First-principles data

We ran r2SCAN on Ag2TaV2S6 (P-1, triclinic) and found that its nearest-neighbour V–S distance is 2.38 Å, its nearest-neighbour Ag–S distance is 2.42 Å and its nearest-neighbour Ta–S distance is 2.43 Å.